{"compound": "Ca₂GeO₄", "space_group": "Pnma, No. 62", "system": "Oᵢ defect", "method": "r²SCAN with HSE06 band edges", "transition level ε(2+/1+) measured from the VBM [eV]": 0.10}
{"compound": "3C-SiC", "space_group": "F-43m", "system": "V on Si's site", "lab value": "SiC (3C, F-43m): defect level above the valence band = 1.7 eV (for V, donor, Si site, optical photoionization threshold, p-type, photo-EPR threshold), defect level below the conduction band = 0.66 eV (for V, 300 K, donor); SiC (6H, P63mc): defect level above the valence band = 2.4 eV (for V, acceptor), defect level below the conduction band = 0.66 eV (for V, acceptor, Hall effect)", "method": "DD-RSH-CAM", "remark": "further charges may be stable", "transition level ε(1+/0) measured from the VBM [eV]": 1.12, "transition level ε(1+/0) measured down from the CBM [eV]": 1.34, "transition level ε(0/1-) measured from the VBM [eV]": 1.93, "transition level ε(0/1-) measured down from the CBM [eV]": 0.52}
{"compound": "HgZn₃Se₄", "space_group": "Pmn2₁, No. 31", "system": "Znᵢ defect", "method": "r²SCAN+rVV10 with HSE06 band edges", "remark": "further charges may be stable", "transition level ε(2+/1+) measured from the VBM [eV]": 0.91, "transition level ε(2+/1+) measured down from the CBM [eV]": 0.79, "transition level ε(1+/0) measured from the VBM [eV]": 0.95, "transition level ε(1+/0) measured down from the CBM [eV]": 0.75}
{"compound": "Zr3Sn2Se8", "space_group": "C2/m", "system": "Nb on Zr's site, site 4h at 0 0.26 0.5", "method": "HSE06", "transition level ε(1+/0) measured from the VBM [eV]": 0.46, "transition level ε(1+/0) measured down from the CBM [eV]": 0.44, "transition level ε(0/1-) measured from the VBM [eV]": 0.74, "transition level ε(0/1-) measured down from the CBM [eV]": 0.15}